Compound & System & Method & Remark & ε$_{∞}$ along a & ion-clamped dielectric constant along b & Optical-frequency dielectric constant for E ∥ c \\
\hline
indium- and tantalum-doped TiO$_{2}$ anatase (2 In and 2 Ta in place of titanium in 8 formula units) & energetically most favorable arrangement found, stress-free (P$\bar{1}$), referred to the ideal anatase cell with a ≤ b & LDA & the same calculation in PBEsol on the r2SCAN+rVV10 structure missed its lab check & 5.67 & 5.40 & 5.17 \\
Ruddlesden–Popper (RP) compound Sr$_{2}$TiO$_{4}$ & (001)-oriented film under +1% biaxial strain, space group I4/mmm, axes of the ideal Ruddlesden-Popper cell with a ≤ b & PBEsol & the same calculation in PBEsol on the r2SCAN+rVV10 structure missed its lab check & 5.10 & 5.10 & 4.84 \\
Be-doped rock-salt MgO (1 Be replacing Mg in 16 formula units) & epitaxial (001) film, in-plane biaxial strain of -2%, monoclinic Cm, pseudocubic a ≤ b & LDA & the same calculation in PBEsol on the r2SCAN+rVV10 structure missed its lab check & 3.09 & 3.09 & 3.15 \\
rutile TiO$_{2}$ with 2 Ti replaced by Y and 1 oxygen vacancy in a supercell of 8 formula units & (110) film held at +2% biaxial epitaxial strain, most favorable configuration found, Imm2 (No. 44), ideal rutile coordinate system with a ≤ b & LDA & the same calculation in PBEsol on the r2SCAN+rVV10 structure missed its lab check; for one orientation of the dopants & 5.56 & 5.56 & 6.13 \\
SrHfO$_{3}$ in its perovskite form & (001) epilayer with -1% biaxial strain, sp. gr. P21/m, pseudocubic a ≤ b & PBEsol on r2SCAN+rVV10 geometries & this method missed its lab check & 4.44 & 4.42 & 4.46 \\
lanthanum- and vanadium-doped TiO$_{2}$ anatase (1 La and 1 V in place of titanium in 8 formula units) & lowest-energy ordering found, mechanically free, monoclinic Cm, ideal anatase axes chosen so that a ≤ b & PBEsol on r2SCAN+rVV10 geometries & this method missed its lab check; functionals give different space groups & 6.10 & 6.13 & 5.47 \\
perovskite-type SrTiO$_{3}$/LaScO$_{3}$ superlattice with (111) interfaces & cation planes per layer: 3 and 1 alternating, stress: 0, space group: P1, axes: pseudocubic, a ≤ b ≤ c & PBEsol & the same calculation in PBEsol on the r2SCAN+rVV10 structure missed its lab check & 5.71 & 5.76 & 5.72 \\
anatase polymorph of TiO$_{2}$ with 2 O-site vacancies and substitution of 4 Ti by La per 8 formula units & energetically most favorable arrangement found, stress-free (P21/c), referred to the ideal anatase cell with a ≤ b & PBEsol on r2SCAN+rVV10 geometries & this method missed its lab check; the anatase cell is probably only metastable; the anatase cell is partly reconstructed & 4.28 & 4.10 & 4.31 \\
Ba-doped Sr$_{3}$Ti$_{2}$O$_{7}$ (Ruddlesden-Popper phase, 2 Sr replaced per 2 formula units) & lowest arrangement found, stress-free, space group I4/mmm, the ideal Ruddlesden-Popper cell's axes a ≤ b & PBEsol & the same calculation in PBEsol on the r2SCAN+rVV10 structure missed its lab check & 5.66 & 5.66 & 5.33 \\
V/N co-substituted rutile TiO$_{2}$ (2 Ti-site V and 2 O-site N per 8 f.u.) & most stable of the configurations tested, unstressed P1 structure, axes as in ideal rutile with a ≤ b & PBEsol on r2SCAN+rVV10 geometries & this method missed its lab check & 8.04 & 7.89 & 9.15 \\
rutile TiO$_{2}$ with 2 Ti replaced by Lu and 1 oxygen vacancy in a supercell of 16 formula units & most stable of the configurations tested, unstressed P1 structure, axes as in ideal rutile with a ≤ b & PBEsol on r2SCAN+rVV10 geometries & this method missed its lab check; the rutile cell can't hold a distortion that may lower it & 6.27 & 6.24 & 7.23 \\
rutile TiO$_{2}$ with 2 Ti replaced by Al and 1 oxygen vacancy in a supercell of 8 formula units & (110) epilayer, -2% biaxial strain, most stable atomic arrangement identified, sp. gr. Cm, ideal rutile crystal axes chosen so that a ≤ b & PBEsol on r2SCAN+rVV10 geometries & this method missed its lab check & 5.41 & 5.41 & 6.32 \\
anatase TiO2 with 1 Bi for Ti and 1 Ta for Ti in 8 formula units & lowest arrangement found, stress-free, space group P1, the ideal anatase cell's axes a ≤ b & LDA & the same calculation in PBEsol on the r2SCAN+rVV10 structure missed its lab check & 6.60 & 6.55 & 6.09 \\
Ge-doped rutile TiO$_{2}$ (1 Ge replacing Ti in 8 formula units) & (101) layer strained to match IrO$_{2}$ in plane, space group P$\bar{1}$, indexed on the ideal rutile cell & PBEsol & the same calculation in PBEsol on the r2SCAN+rVV10 structure missed its lab check & 6.94 & 6.72 & 8.15 \\
Sn-doped rutile TiO$_{2}$ (1 Sn replacing Ti in 8 formula units) & commensurately strained (101) thin film on MoO$_{2}$, film space group P1, in the ideal rutile frame & LDA & the same calculation in PBEsol on the r2SCAN+rVV10 structure missed its lab check; for one orientation of the dopants & 6.19 & 6.42 & 7.93 \\
magnesium- and tantalum-doped TiO$_{2}$ anatase (2 Mg and 4 Ta in place of titanium in 12 formula units) & energetically most favorable arrangement found, stress-free (P$\bar{1}$), referred to the ideal anatase cell with a ≤ b & PBEsol & the same calculation in PBEsol on the r2SCAN+rVV10 structure missed its lab check & 5.62 & 5.59 & 5.17 \\